Computed values

| crystal | space group | case | method | (0/+) donor level above the valence band [eV] | (0/+) donor level below the conduction band [eV] |
|---|---|---|---|---|---|
| Cd2GeSiAs4 | I-4 | In dopant on a Cd site (In(Cd)), site 2a: 0 0 0 | HSE06 | 1.01 | 0.00 |